Simulation summary

When migration of the Si interstitial in TiAlN2 (space group I41/amd) (ordered alloy) is calculated with r²SCAN (remark: not checked against measurements; a lower, disordered structure isn't counted), the activation energy for migration in the [100] direction is 1.38 eV, the 3D migration barrier is 1.42 eV and the solution energy at the highest saddle point, relative to bulk Si is 10.91 eV.
When an Al vacancy (V_Al) in ZrAl (space group Cmcm) is calculated with GGA-PBEsol (remark: the same calculation in r2SCAN missed its lab check on diffusion in compounds), the energy barrier for migration in the a direction, E_m is 1.94 eV, the Q_a (E_f + E_m), stoichiometric crystal at 300 °C is 4.11 eV, the migration energy along the c axis is 0.96 eV and the c-axis diffusion activation energy Q, E_f + E_m, stoichiometric composition at 300 °C is 3.13 eV.
When a single palladium adatom on the palladium/silicon-terminated (0001) face of Fe2P-structured Pd2Si (non-reconstructed surface, lowest-γ termination) is calculated with GGA-PBEsol (remark: the same calculation in r2SCAN missed its lab check on pure metals' adatoms; the crystal distorts easily, so it may depend on the cell), the migration activation energy is 0.58 eV and the effective diffusion barrier, formation energy plus migration barrier, stoichiometric crystal at 300 °C is 1.25 eV.
When the surface vacancy on fcc Ir(111) (bulk-truncated surface, enlarged supercell with 150 sites) is calculated with GGA-PBEsol (remark: the same calculation in r2SCAN missed its lab check on pure metals' adatoms), the migration activation energy is 2.16 eV.
We ran RPBE on r2SCAN geometries on Ni diffusing by the vacancy mechanism in dimolybdenum nitride (space group I41/amd) (substituting for Mo, as a complex with a vacant Mo site) (remark: not checked against measurements; the host's order may not be its lowest; the perfect host can distort, which makes this less sure; the ideal crystal is unstable in this method; a lower path may be missing; activation energies built on it missed their lab check) and found that its activation energy for migration in the [100] direction is 2.44 eV, its upper bound on the barrier to 3D long-range migration, E_m is 2.44 eV and its highest saddle-point energy for solute jumps, relative to the most stable solute–vacancy pair is 0.53 eV.
When Si on Ti's site paired with one Ti vacancy in Ti5Si3 (space group P63/mcm) is calculated with GGA-PBEsol (remark: the same calculation in r2SCAN missed its lab check on diffusion in compounds; a lower path may exist), the migration barrier in the basal plane is 2.82 eV, the activation energy for diffusion in the basal plane (formation + migration), stoichiometric crystal at 300 °C is 8.90 eV, the basal-plane migration barrier relative to the lowest metastable state on the path is 2.75 eV, the migration energy along the c axis is 1.73 eV and the c-axis diffusion activation energy Q, E_f + E_m, stoichiometric composition at 300 °C is 7.81 eV.
When migration of the B interstitial in molybdenum (path: the lowest for long-range travel) is calculated with r²SCAN, the migration energy ΔE_m is 1.30 eV.
When W diffusing by the vacancy mechanism in zirconium diboride (space group P6/mmm) (substituting for Zr, as a complex with a vacant Zr site) is calculated with RPBE on r2SCAN geometries (remark: not checked against measurements; activation energies built on it missed their lab check), the migration energy in the (001) plane is 6.59 eV, the upper bound on the barrier to 3D long-range migration, E_m is 8.06 eV and the highest saddle-point energy for solute jumps, relative to the most stable solute–vacancy pair is 6.59 eV.
When migration of the Ru interstitial in iridium oxide (space group P42/mnm) is calculated with HSE06 on r2SCAN geometries (remark: not checked against measurements; a hybrid on so coarse a k-mesh is unreliable in a metal), the activation energy for migration in the [001] direction is -4.04 eV.
When the Al adatom on Al-terminated θ-CuAl2(001) (ideal cut, lowest-energy termination) is calculated with r²SCAN (remark: this method missed its lab check on pure metals' adatoms), the migration activation energy is 0.37 eV, the effective diffusion barrier, formation energy plus migration barrier, stoichiometric crystal at 300 °C is 0.94 eV and the migration barrier counted from the lowest metastable state on its path is 0.06 eV.
When Hf migration by the interstitial mechanism in C (space group Fd-3m) (path: the lowest for long-range travel, charge 0) is calculated with GGA-PBEsol, the migration energy ΔE_m is 3.35 eV.
When N-vacancy-assisted migration of N-site As in gallium nitride (path: the lowest for long-range travel, charge +1) is calculated with r²SCAN (remark: not checked against measurements), the migration energy ΔE_m is 4.40 eV.
When Ni migration by the interstitial mechanism in TaC (space group Fm-3m) is calculated with HSE06 on r2SCAN geometries (remark: not checked against measurements; a hybrid on so coarse a k-mesh is unreliable in a metal), the 3D migration barrier is 2.64 eV.
When diffusion of the Al vacancy along the Σ5 (210)[001] symmetric tilt grain boundary in L12 Al3Sc is calculated with GGA-PBEsol (remark: not checked against measurements), the migration barrier E_m, [001] direction is 0.52 eV, the migration barrier E_m, [1-20] direction is 0.40 eV, the lowest-direction migration energy relative to bulk is -0.59 eV and the migration barrier in the easiest direction minus the bulk's, plus the segregation energy is -1.48 eV.
We ran r²SCAN on migration of the Si interstitial in aluminum nitride (path: the lowest for long-range travel within one plane, charge +4) (remark: depends on the cell's size; not checked against measurements) and found that its migration energy ΔE_m is 2.88 eV.
We ran RPBE on r2SCAN geometries on Hf diffusing by the vacancy mechanism in copper (space group Fm-3m) (substituting for Cu, as a complex with a vacant Cu site) (remark: not checked against measurements) and found that its 3D migration barrier is 0.57 eV, its highest saddle-point energy for solute jumps, relative to the most stable solute–vacancy pair is 0.40 eV and its binding energy of the solute–vacancy pair (positive values mean binding) is 0.15 eV.
We ran optB86b-vdW on r2SCAN geometries on Mo diffusing by the vacancy mechanism in titanium nitride (space group Fm-3m) (substituting for Ti, as a complex with a vacant Ti site) (remark: not checked against measurements; activation energies built on it missed their lab check) and found that its 3D migration barrier is 4.26 eV and its highest saddle-point energy for solute jumps, relative to the most stable solute–vacancy pair is 4.26 eV.
We ran r²SCAN on Ru migration by the interstitial mechanism in Ta (space group Im-3m) (remark: not checked against measurements; a lower path may be missing; activation energies built on it missed their lab check) and found that its 3D migration barrier is 0.33 eV.
We ran r²SCAN on migration of the Ti interstitial in hafnium nitride (space group Fm-3m) (remark: not checked against measurements) and found that its 3D migration barrier is 0.82 eV and its solution energy at the highest saddle point, relative to bulk Ti is 10.06 eV.
We ran GGA-PBEsol on diffusion of the Al self-interstitial in bulk CsCl-type NiAl (remark: not checked against measurements; the defect's lowest form includes an antisite, and might come apart) and found that its activation barrier for migration is 0.33 eV.
When Ti-vacancy-assisted migration of Ti-site Al in C54-titanium disilicide (path: the lowest for long-range travel within one plane) is calculated with RPBE (remark: not checked against measurements), the migration energy ΔE_m is 3.78 eV.
We ran GGA-PBEsol on tantalum-on-aluminum-site plus aluminum monovacancy pair in tantalum trialuminide (space group I4/mmm) (D0_22 structure) (remark: the same calculation in r2SCAN missed its lab check on diffusion in compounds) and found that its migration barrier in the basal plane is 1.40 eV, its activation energy for diffusion in the basal plane (formation + migration), stoichiometric crystal at 300 °C is 4.02 eV, its basal-plane migration barrier relative to the lowest metastable state on the path is 0.63 eV, its migration energy along the c axis is 1.77 eV and its c-axis diffusion activation energy Q, E_f + E_m, stoichiometric composition at 300 °C is 4.39 eV.
We ran RPBE on a surface Si vacancy on Si/Ti-terminated TiSi(010) (FeB structure) (bulk-terminated surface) (remark: the same calculation in r2SCAN missed its lab check on pure metals' adatoms; uses lower magnetic states in which it wasn't relaxed; this ideal face wouldn't be stable in equilibrium) and found that its hopping barrier along [001] is 2.19 eV, its total activation energy of diffusion (E_form + E_mig) in the [001] direction, stoichiometric crystal at 300 °C is 3.49 eV, its migration barrier across [001] is 1.00 eV and its activation energy Q for diffusion transverse to [001], formation plus migration, at exact stoichiometry and 300 °C is 2.30 eV.
When migration of the C interstitial in alpha-beryllium oxide (path: the lowest for long-range travel, charge -2) is calculated with HSE (remark: not checked against measurements), the migration energy ΔE_m is 1.64 eV.